First-principles data

Ru2NiSi6 (Immm)
functional: r²SCAN
electronic density of states near the Fermi level (within about 0.2 eV): 0.332 states/eV per atom

NaCl-type YS
functional: optB88-vdW
electronic density of states near the Fermi level (within about 0.2 eV): 0.454 states/eV per atom
average v_F: 8.816 10⁵ m/s